Formula, Space group, Method, Remark, Result
Ni2AgIn, "P-6m2, no. 187", MACE-MPA-0 (machine-learned potential), -, elastic modulus C44 30.48 GPa; Poisson's ratio (Hill) 0.353; longitudinal sound velocity v_l (polycrystalline) 4.015 km/s; transverse wave speed c_T in a polycrystalline solid 1.913 km/s; Debye temperature from elastic wave velocities 250.8 K
TaPtS4, "P2/m, no. 10", PET-OMat-S (machine-learned potential), doubtful: it includes the strain energy of another functional's geometry, ΔE_f -0.57 eV atom⁻¹
MgSnN2, R3m, DFT (LDA), without LO-TO splitting, highest phonon wavenumber at q = 0 (without LO–TO splitting) 666 cm⁻¹
A15 Nb3Si, "Pm-3n, no. 223", DFT-PBEsol, doubtful, "near-Fermi-level density of states (DOS, window half-width ≈ 0.2 eV) 1.289 states/eV per atom"